{"formula": "BaPt₂Ga₂", "sg": "I4/mmm", "case": "Sr_Ba center, 1 in 5", "xc": "HSE06", "N(E) within ~0.4 eV of E_F [states/eV per atom]": 0.439}
{"formula": "Ti₅Se₄", "sg": "I4/m", "case": "Sn_Ti center (7-fold site), 1 in 15", "xc": "PBEsol", "N(E) within ~0.4 eV of E_F [states/eV per atom]": 0.672}
{"formula": "MnPdCu4", "sg": "F-43m", "case": "neutral Cu vacancy, 24-atom cell", "xc": "HISS", "N(E) within ~0.4 eV of E_F [states/eV per atom]": 0.248, "spin polarization near the Fermi level [%]": -8.31, "M_tot per cell [μ_B]": 18.81, "maximum local spin moment [μ_B]": 4.623}
{"formula": "Zr2Ru3PdSi3", "sg": "Amm2", "case": "neutral Ru vacancy (site 2 of 2), 36-atom cell", "xc": "r²SCAN", "N(E) within ~0.4 eV of E_F [states/eV per atom]": 0.489}
{"formula": "MoVS₄", "case": "I_S center (next to 2 Mo and 1 V) in a sheet, 1 in 24", "xc": "r2SCAN+SOC", "N(E) within ~0.4 eV of E_F [states/eV per atom]": 0.428}
{"formula": "ZrNb2Ti3Ge2Si", "sg": "Amm2", "xc": "LDA", "N(E) within ~0.4 eV of E_F [states/eV per atom]": 0.569}
{"formula": "Ti₂Nb₂CN₃", "sg": "P4mm", "case": "C_N⁰ center (site 3 of 3), 32-atom cell", "xc": "r²SCAN", "N(E) within ~0.4 eV of E_F [states/eV per atom]": 0.407}
{"formula": "LaPdNi₃B", "sg": "P6/mmm", "case": "Co_Ni center, 1 in 18", "xc": "WC", "N(E) within ~0.4 eV of E_F [states/eV per atom]": 0.457}
{"formula": "HfSc₈Ge₃N₃", "sg": "Cm", "case": "far pair", "xc": "r2SCAN+D3(BJ)-ATM", "N(E) within ~0.4 eV of E_F [states/eV per atom]": 0.584}
{"formula": "NbRhAs₂", "sg": "Pnma", "xc": "r²SCAN", "N(E) within ~0.4 eV of E_F [states/eV per atom]": 0.452}
{"formula": "TiTa₂B₄", "sg": "Immm", "case": "Nb_Ta center, 1 in 10", "xc": "HSE06", "N(E) within ~0.4 eV of E_F [states/eV per atom]": 0.154}
{"formula": "Sc₅ZrIn₄", "sg": "P4/mmm", "case": "Va_Sc⁰ center (site 2 of 3), 40-atom cell", "xc": "r2SCAN+D3(BJ)", "N(E) within ~0.4 eV of E_F [states/eV per atom]": 0.769}
{"formula": "LaSn₂Sb", "sg": "P4/mmm", "case": "As_Sb center, 1 in 8", "xc": "r²SCAN", "N(E) within ~0.4 eV of E_F [states/eV per atom]": 0.555}
{"formula": "Cs₂BiF₆", "sg": "P3̄m1", "xc": "HSE06", "remark": "doubtful: the average over energy may be far from the value at the Fermi level itself, and can even change the other way", "N(E) within ~0.4 eV of E_F [states/eV per atom]": 0.300}
{"formula": "Ta2MoN3", "sg": "Pmc21", "xc": "HSE06", "N(E) within ~0.4 eV of E_F [states/eV per atom]": 0.326}
{"formula": "ScIn", "sg": "P4/mmm", "case": "Va_Sc⁰ center, 32-atom cell", "xc": "r2SCAN+rVV10", "N(E) within ~0.4 eV of E_F [states/eV per atom]": 0.751}
{"formula": "NiAs-type AuSn", "case": "Ti_Sn center, 25% Ti", "xc": "HSE06", "N(E) within ~0.4 eV of E_F [states/eV per atom]": 0.370}
{"formula": "AuCu₄Zn₄", "sg": "I4/mmm", "xc": "r²SCAN", "N(E) within ~0.4 eV of E_F [states/eV per atom]": 0.275}
{"formula": "MoNiAu₂", "sg": "P4mm", "xc": "TM", "remark": "doubtful: the cell's symmetry or starting geometry may have kept it from a lower structure", "N(E) within ~0.4 eV of E_F [states/eV per atom]": 0.699}
{"formula": "Fe₅Co₃Pt₈", "sg": "Pm", "xc": "PBEsol", "N(E) within ~0.4 eV of E_F [states/eV per atom]": 0.881, "spin polarization near the Fermi level [%]": -43.46, "maximum local spin moment [μ_B]": 3.016}
{"formula": "Pt2CoNi4Al7", "sg": "Pm", "xc": "TPSS", "N(E) within ~0.4 eV of E_F [states/eV per atom]": 0.429, "spin polarization near the Fermi level [%]": -4.00, "maximum local spin moment [μ_B]": 0.641}
{"formula": "Ru₂CoNi₂Al₅", "sg": "P4mm", "case": "Va_Ni⁰ center (14-fold site), 40-atom cell", "xc": "LDA", "N(E) within ~0.4 eV of E_F [states/eV per atom]": 0.463}
{"formula": "V₄PS₈", "sg": "F4̄3m", "xc": "optB86b-vdW", "N(E) within ~0.4 eV of E_F [states/eV per atom]": 0.665, "spin polarization near the Fermi level [%]": -1.39, "maximum local spin moment [μ_B]": 0.203}
{"formula": "La2BiO2", "sg": "I4/mmm", "case": "Ca substituting for Bi, 1 in 5", "xc": "HSEsol", "N(E) within ~0.4 eV of E_F [states/eV per atom]": 0.034}
{"formula": "Nb₃Si₂", "sg": "P4/mbm", "case": "Pb_Nb center (6-fold site), 1 in 18", "xc": "PBEsol", "N(E) within ~0.4 eV of E_F [states/eV per atom]": 0.561}
{"formula": "Ca₃Ni₄Si₄N₃", "sg": "I4/mmm", "xc": "HSE06", "N(E) within ~0.4 eV of E_F [states/eV per atom]": 0.182}
{"formula": "La₅Pd₂Au", "sg": "I4/mcm", "case": "Va_La⁰ center (14-fold site), 32-atom cell", "xc": "HSE06", "N(E) within ~0.4 eV of E_F [states/eV per atom]": 0.937}
{"formula": "CaGa₂Sn", "sg": "Pnma", "xc": "v2-sregTM", "N(E) within ~0.4 eV of E_F [states/eV per atom]": 0.264}
{"formula": "Sc₃As₂Te", "sg": "P6₃/mmc", "xc": "LDA", "N(E) within ~0.4 eV of E_F [states/eV per atom]": 0.313}
{"formula": "ZrTa3Ir4Si4", "sg": "Pm", "case": "Mn substituting for Ta (next to 6 Ir, 5 Si and 4 Ta), 1 in 6", "xc": "PBEsol", "N(E) within ~0.4 eV of E_F [states/eV per atom]": 0.482, "spin polarization near the Fermi level [%]": 4.64, "M_tot per cell [μ_B]": 2.332, "maximum local spin moment [μ_B]": 2.901}
{"formula": "Fe₂Co₃PtNi₂", "sg": "Cmmm", "xc": "WC", "N(E) within ~0.4 eV of E_F [states/eV per atom]": 0.922, "spin polarization near the Fermi level [%]": -46.15, "maximum local spin moment [μ_B]": 2.797}
{"formula": "Sr₄MnSnO₈", "sg": "P4/mmm", "xc": "v2-sregTM", "remark": "not the ground state", "N(E) within ~0.4 eV of E_F [states/eV per atom]": 0.307, "spin polarization near the Fermi level [%]": 30.04, "maximum local spin moment [μ_B]": 2.650}